Simulation summary

Task: estimate the rev-vdW-DF2 result for the band of the torsion of OH bonded to Si (mixed with the motion of the slab's own bonds; the highest in wavenumber of 3 such; one mode per cell) at the reacting site after the step Si-O-H* + HfCl4 → Si-O-HfCl3* + HCl (earlier: SiCl4 binds at O-H and loses Cl as HCl, then H2O replaces the grafted group's Cl with OH, releasing HCl (three times)) on α-cristobalite SiO2(101) with 4.9 single silanols per nm² (1.6 nm² cell) (remark: such values missed their lab check in r2SCAN+rVV10; the product may have lower forms; less sure, as it couples to atoms that were held).
Answer: harm. freq. 767 cm⁻¹